Computed values

Within r2SCAN meta-GGA, orthorhombic Ca₄Pd₃Zn in No. 25 is found to have a Fermi-level DOS projected onto Ca 3d orbitals (per eV per Ca atom) of 0.36, a Fermi-level DOS projected onto Pd 4d orbitals (per eV per Pd atom) of 0.11 and a Fermi-level DOS projected onto Zn 3d orbitals (per eV per Zn atom) of 0.005.
trigonal CNSnY₃ in No. 164 was studied in r2SCAN meta-GGA, where its Fermi-level DOS projected onto Y 4d orbitals (per eV per Y atom) equals 0.31, its Fermi-level DOS projected onto Sn 5s orbitals (per eV per Sn atom) equals 0.036, its Fermi-level DOS projected onto Sn 5p orbitals (per eV per Sn atom) equals 0.31, its Fermi-level DOS projected onto C 2p orbitals (per eV per C atom) equals 0.59 and its Fermi-level DOS projected onto N 2p orbitals (per eV per N atom) equals 0.019.